CHF3 adsorbate on clean α-quartz SiO2(0001), siloxane-terminated, adsorbed without dissociation, 0.70/nm² | HSE06-D3//r²SCAN+rVV10 (remark: not checked against measurements) | adsorption energy E_ads (negative = exothermic) -0.22 eV